{"formula": "Al3 Ga3 La2 Pd1 Pt3", "sg": "P3m1, no. 156", "xc": "DFT (PBE)", "remark": "doubtful: it includes the strain energy of another functional's geometry", "ΔH_f [eV per atom]": -0.9}
{"formula": "lanarkite (Pb2SO5)", "xc": "r2SCAN meta-GGA", "ΔH_f [eV per atom]": -1.6, "lab value": "formation enthalpy -1182 kJ/mol (lanarkite, 298 K)"}